Calculated properties

Crystal, Case, Method, Remark, "Ionization energy of occupied level 4, counted from the highest, degenerate levels grouped [eV]"
gaseous As2, name: diarsenic, G0W0@ωB97X-D3(BJ)//ωB97X-D3(BJ), not checked against measurements, 20.7